Computed values

According to PET-OMAD-S (machine-learned potential), rhombohedral ordered GeTe0.75Se0.25 in R3m has a G_H of 25.26 GPa, an E_Hill of 62.66 GPa, a C11 of 82.36 GPa, a C12 of 21.20 GPa, a C13 of 29.87 GPa and a C33 of 45.72 GPa.
At the MACE-MPA-0 (machine-learned potential) level, tetragonal CoCu2 in I4/mmm shows a G_H of 59.03 GPa, an E_Hill of 156.2 GPa, a C11 of 259.9 GPa, a C12 of 73.88 GPa, a C13 of 118.5 GPa and a C33 of 187.5 GPa.